interstitial H in amorphous In-Hf-Zn-O with an In:Hf:Zn atomic ratio of 3:1:2 | r2SCAN + transition-state theory (remark: a learned potential made the glass; the activation energy is too high, to judge by measurements on In-Ga-Zn oxides) | standard deviation across samples of the Arrhenius activation energy of defect diffusion, charge state +1, 100 to 400 °C 0.21 eV